Calculated properties

Within HSEsol, H_i^0 in Nb3WO6 (P1, No. 1) (supercell of 30 atoms) (remark: doubtful: the cells may differ in a second way, such as a distortion that only some of them made, so their differences needn't come from the stated change) is found to have a density of states N(E) averaged over approximately E_F ± 0.4 eV of 0.188 states/eV per atom.

The (10-11) surface of MgZr2 (C2/m) (13.7 Å film) was studied in PBEsol, where its E_surf equals 1.4 J m-2.

V_Sr^0 (next to 6 Te) in Sr4SbTe3 (Pm-3m, No. 221) (supercell of 32 atoms) was studied in HSE06, where its density of states N(E) averaged over approximately E_F ± 0.4 eV equals 0.743 states/eV per atom.

Within r2SCAN, the (010) facet of YTaIr2Sb2 (Pmn21, No. 31) (d_slab = 9.0 Å) is found to have an electron affinity (EA) of 3.3 eV.

Within HISS, Na substituting for Hf in 1T-HfTe2 (P-3m1) (1 in 9) is found to have a density of states N(E) averaged over approximately E_F ± 0.4 eV of 0.276 states/eV per atom.

KIrSe2 (R-3m, No. 166) was studied in r2SCAN, where its electron effective mass m* equals 0.34 m_0.

Within PET-OMat-S (machine-learned potential), Cl substituting for C in Zr4SiC2 (Cmcm) (1 in 8) is found to have a ΔE_sub of 0.3 eV.

Within MACE-MPA-0 (machine-learned potential), Ta_Cu^0 in TaPt9Cu2 (P4/mmm, No. 123) (relative to the pure elements, supercell of 24 atoms) is found to have a defect formation enthalpy ΔH_f of -2.6 eV.

Sb4Te3 (R-3m, No. 166) was studied in HSE06, where its calculated ε(lowest unoccupied) − ε(highest occupied) equals 0.112 eV.

Ni_Zn (8-fold site) in Ca5Zn3 (Fmmm, No. 69) (site fraction 1/12) was studied in r2SCAN+rVV10 (remark: doubtful), where its ΔE_sub equals 0.9 eV.

Within PBEsol, V_Ir^0 in Sc4IrZn3 (P4/mmm, No. 123) (supercell of 32 atoms) is found to have a density of states N(E) averaged over approximately E_F ± 0.4 eV of 0.692 states/eV per atom.

The (010) surface of PtNi3Si4 (P21/m) (8.5 Å film) was studied in LDA, where its density of states N(E) averaged over approximately E_F ± 0.2 eV equals 0.328 states/eV per atom.

F substituting for O in BaSrHfNbO6 (F-43m) (1 in 24) was studied in PBEsol (remark: doubtful), where its ΔE_sub equals 0.9 eV.

In_Cd (site 2 of 2) in Mg3Cd3Zn2Se8 (P-4, No. 81) (site fraction 1/6) was studied in r2SCAN+rVV10, where its ΔE_sub equals 1.1 eV.

The (001) facet of La5Pt2 (C2/c, No. 15) (d_slab = 7.2 Å) was studied in PBEsol, where its E_surf equals 0.9 J m-2.

Within r2SCAN, Zn substituting for Mn in Ac2MnNiO6 (C2/m) (1 in 4) is found to have a lattice constant a of 9.599 Å, a cell parameter along the b axis of 5.541 Å, a c of 5.555 Å, a mean dopant-site bond length (CN = 6) of 2.028 Å and a change in average atomic volume of -0.032 %.